crystal  case  method  remark  stable charge state across the a-InGaZnO₄ band gap [e]
carbon substituting for oxygen near the interface of amorphous SiO₂ on amorphous InGaZnO₄, model 2  6.6 Å into the a-InGaZnO₄ from interface 1  r²SCAN  one site in one model; shallow levels aren't counted; includes a wider rearrangement of the stack  6